Calculated properties

We ran r²SCAN molecular dynamics on one impact of a neutral 50 eV Ar atom on clean (100) surface of Si0.5Ge0.5 with a p(2×2) arrangement of buckled dimers (incident at 75° from the normal, on a line that passes 1.37 Å from Ge 1.4 Å below the top and 1.78 Å from Si 0.9 Å below the top, slab at 0 K, depths below the host's highest atom, negative above it) (remark: one trajectory, not a mean) and found that its projectile kinetic energy at 25.9 fs is 50.07 eV, its projectile kinetic energy at 30.1 fs is 50.11 eV, its projectile kinetic energy at 72 fs is 49.83 eV, its projectile kinetic energy at 99.5 fs is 43.89 eV, its projectile kinetic energy at 111 fs is 46.71 eV and its projectile kinetic energy at 158.6 fs is 45.90 eV.
When the etch step Cl2(g) → Cl (on a further Ge) + Cl (on a further Ge), with the surface's Ge-Ge and Ge-Ge parted, and Ge-H formed (the first reaction of Cl2 near the Ge-Ge back bond of (*Ge)2GeCl2; once the site has reacted with 1 HCl) on Ge(111) surface with each topmost Ge atom bonded to one H atom (1.25 nm² cell) is calculated with r²SCAN+rVV10 (remark: so low a frequency is only rough), the lower-bound value of the transition structure's imaginary frequency is 138 cm⁻¹.
We ran DFT (r2SCAN) on BP (F-43m) with 3.12% of the B atoms replaced by Mg (1.3×10²¹ cm⁻³) (periodic array of neutral dopants, at the undoped r2SCAN lattice, no spin-orbit coupling) (remark: not checked against measurements; its carriers are neither clearly free nor bound; the valence band edge is ill-defined) and found that its shift caused by doping in the lowest of the levels split from the top of the valence band is -0.801 eV, its VBM spectral weight (lowest split component) is 26 %, its doping-induced shift of the second-lowest sublevel of the split valence band edge is 0.339 eV and its second-lowest-sublevel spectral weight of the split valence band edge E_v is 71 %.
When a shorted metal-ferroelectric-metal structure of Pca2_1 Hf0.5Zr0.5O2(001) with Ti-terminated TiN(111) as top and bottom electrodes (8 cation planes thick, ordered alloy, rock-salt TiN strained to fit the film, abrupt single-domain model, polarization counted from cubic fluorite, with 1/2 H added for each outermost cation at its top interface, polarized toward the top interface) is calculated with LDA on r²SCAN+rVV10 geometries (remark: the same calculation in HSE06 missed its lab check), the electron Schottky barrier height with polarization pointing away from the interface is 0.79 eV, the electron barrier Φ_e at the interface with positive bound polarization charge is 1.24 eV, the φ_Bp at the interface where P points from the electrode into the film is 3.21 eV and the E_F − E_V at the interface that the polarisation points towards is 2.77 eV.
We ran binary-encounter-Bethe (BEB) theory on Hartree-Fock orbitals with an ωB97M-V threshold on gaseous InF3(py) (name: trifluoro(pyridine)indium) (remark: this method missed its lab check) and found that its peak total electron-impact ionisation cross-section is 16.5 Å².
When Gd,Ge-codoped polar orthorhombic (Pca2_1) Hf0.5Zr0.5O2 with Gd on 6.25% and Ge on 3.12% of the cation sites and compensating vacancies on 1.56% of the O sites (stress-free, one quasi-random Zr15Hf14Gd2GeO63 cell) is calculated with r²SCAN+rVV10, the average Z*_Born(Gd) is 4.06 e, the average Z*_Born(Hf) is 5.23 e, the average Z*_Born(Zr) is 5.30 e, the average Z*_Born(Ge) is 3.99 e and the average Z*_Born(O) is -2.62 e.
We ran DFT (r2SCAN) on an O atom (neighbours Ga at 1.85 Å (which has 3 O), Ga at 1.90 Å (4 O), Zn at 2.07 Å (4 O); 3.34 Å from the defect) at an O vacancy holding one H (charge 0; as H on metal; the missing O was bonded to 2 In, 1 Ga and 1 Zn; nearest metals In at 1.9 Å, In at 2.5 Å, Zn at 2.6 Å, Ga at 2.9 Å and Zn at 3.4 Å) in amorphous InGaZnO4 of low density (4.75 g/cm³) (remark: a learned potential made the glass; it may ionize in a larger cell; this form is never the stable one in HSE06) and found that its l = 0 component of the spin population in the atom's PAW augmentation sphere is 0.010 electrons and its p contribution to the atom's net spin in its projector augmented-wave (PAW) sphere is 0.045 electrons.
We ran DD-PBE0 on HSE06 geometries on a complex of O-site N and Ga-site Li (N_O–Li_Ga) in monoclinic gallium sesquioxide (charge +2, spin 1/2, on the Ga site with 4 O at a mean 1.84 Å and the O site with 3 Ga at a mean 1.87 Å, about C1 symmetry, nucleus: Ga with 6 O at 1.91 to 2.17 Å, 3.03 Å from the atom with the most spin) (remark: the isotropic part lacks core polarization) and found that its isotropic hf interaction constant a of ⁶⁹Ga is 33.6 MHz and its anisotropic part (A∥ − a_iso)/2 of the ⁶⁹Ga hyperfine interaction is 4.17 MHz.